Calculations on the gas-phase oxidative addition of SiH2Cl2 to Mo(CO)5 to form MoH(SiHCl2)(CO)5 with PBE0-D3(BJ)//ωB97X-D3(BJ) (remark: the same calculation in ωB97M-V missed its lab check on transition metals' reaction enthalpies; the bond is only partly broken in the product) yield a reaction enthalpy ΔHr (298 K) of -81.5 kJ mol⁻¹.
Calculations on dicarbonyl(cyclopentadienyl)(ethyl)ruthenium adsorbed on a-SiO2 slab with 4.1 surface OH per nm² (surface cell area 1.45 nm²) with transition-state theory on HSE06-D3(BJ)//r²SCAN+rVV10 (remark: not checked against measurements; one patch of a glass that a learned potential made; the slab has a lower form) yield an Arrhenius parameter Ea of molecular desorption at 250 °C of 1.04 eV, a log10 of the rate coefficient for molecular desorption in s⁻¹ at 150 °C of 6.8, a log10 of the rate coefficient for molecular desorption in s⁻¹ at 250 °C of 9.2, a log10 of the rate coefficient for molecular desorption in s⁻¹ at 350 °C of 10.8 and a log10 of the rate coefficient for molecular desorption in s⁻¹ at 450 °C of 11.9.